Calculated properties

Formula; Case; Method; Remark; Result
gaseous FeCp; name: (cyclopentadienyl)iron; ωB97M-V without VV10//ωB97X-D3(BJ); a ground state's spin is unsure; dipole moment 0.73 D
gaseous MnF3; -; PBE0-D3(BJ); -; "dipole moment 1.39 D; HOMO energy, E_HOMO -9.75 eV; computed H-L gap 5.01 eV; E_ZPVE 16.3 kJ/mol; S°_298 314 J/(mol K); harmonic wavenumber of the strongest infrared band 780 cm-1"
isolated neutral He–Y diatomic system; lowest electronic state found, positive if the Y end is positive; scalar-relativistic r²SCAN; -; "net electric dipole at a pair distance of 0.07 Å 0.31 D; net electric dipole at a pair distance of 0.1 Å 0.03 D; net electric dipole at a pair distance of 0.125 Å -0.11 D; net electric dipole at a pair distance of 0.15 Å 0.01 D; net electric dipole at a pair distance of 0.2 Å -0.19 D; net electric dipole at a pair distance of 0.25 Å -0.14 D"
gaseous Ir(hfac)(CO)2; name: dicarbonyl(hexafluoroacetylacetonato)iridium; ωB97M-V without VV10//ωB97X-D3(BJ); -; dipole moment 0.44 D
gaseous Hf(C5H4tBu)2Cl2; from the crystal with space group P21, 2 formula units per primitive cell, hypothetical packing copied from the Ti analogue; rev-vdW-DF2; -; "dipole moment 4.22 D; average Hf–Cl bond length 2.402 angstrom; average Hf–C bond length 2.520 angstrom"
gaseous NEt2; name: diethylaminyl radical; ωB97M-V without VV10//ωB97X-D3(BJ); -; dipole moment 1.59 D
an isolated pair of neutral Ni and Os atoms; lowest electronic state found, positive if the Os end is positive; scalar-relativistic r²SCAN; -; "net electric dipole at a pair distance of 1.4 Å 0.45 D; net electric dipole at a pair distance of 1.5 Å 0.42 D; net electric dipole at a pair distance of 1.6 Å 0.07 D; net electric dipole at a pair distance of 1.8 Å -0.56 D; net electric dipole at a pair distance of 2 Å -0.96 D"
an isolated pair of neutral Na and Xe atoms; lowest electronic state found, positive if the Xe end is positive; scalar-relativistic r²SCAN; -; "net electric dipole at a pair distance of 0.2 Å 3.38 D; net electric dipole at a pair distance of 0.25 Å 1.71 D; net electric dipole at a pair distance of 0.3 Å 1.35 D; net electric dipole at a pair distance of 0.4 Å -1.70 D; net electric dipole at a pair distance of 0.45 Å -1.22 D; net electric dipole at a pair distance of 0.5 Å -0.31 D"
gaseous Hf(SiCl3)(NMe2)3; -; PBE0-D3(BJ); -; "dipole moment 6.16 D; HOMO energy, E_HOMO -6.70 eV; computed H-L gap 5.85 eV; E_ZPVE 658.3 kJ/mol; S°_298 662 J/(mol K); harmonic wavenumber of the strongest infrared band 519 cm-1"
gaseous PH2(SH); -; PBE0-D3(BJ); -; "dipole moment 0.50 D; HOMO energy, E_HOMO -7.50 eV; computed H-L gap 6.80 eV; E_ZPVE 71.0 kJ/mol; S°_298 267 J/(mol K); harmonic wavenumber of the strongest infrared band 2401 cm-1"
gaseous RuI2(CO)3; name: tricarbonyldiiodoruthenium; ωB97M-V without VV10//ωB97X-D3(BJ); -; dipole moment 0.50 D
gaseous ZrH3Cl; name: chlorotrihydridozirconium; ωB97M-V without VV10//ωB97X-D3(BJ); -; dipole moment 0.60 D
gaseous SiH2Cl2; name: dichlorosilane (DCS); ωB97M-V without VV10//ωB97X-D3(BJ); -; "dipole moment 1.17 D; mean static electronic polarizability ⟨α⟩ 8.01 Å3"
gaseous SiH3CH3; -; PBE0-D3(BJ); -; "electric dipole moment 0.82 D; HOMO eigenvalue -9.23 eV; computed H-L gap 9.03 eV; zero-point energy, E_ZPE 159.7 kJ/mol; absolute entropy at 298 K and standard pressure 255 J/(mol K)"
gaseous SiHF3; -; PBE0-D3(BJ); -; "dipole moment 1.34 D; HOMO energy, E_HOMO -11.26 eV; computed H-L gap 11.25 eV; E_ZPVE 47.0 kJ/mol; S°_298 278 J/(mol K); harmonic wavenumber of the strongest infrared band 992 cm-1"
an isolated pair of neutral Li and Pd atoms; lowest electronic state found, positive if the Pd end is positive; scalar-relativistic r²SCAN; -; "net electric dipole at a pair distance of 0.1 Å -0.49 D; net electric dipole at a pair distance of 0.125 Å -0.53 D; net electric dipole at a pair distance of 0.15 Å -0.57 D; net electric dipole at a pair distance of 0.2 Å -0.55 D; net electric dipole at a pair distance of 0.25 Å -0.46 D; net electric dipole at a pair distance of 0.3 Å -0.38 D"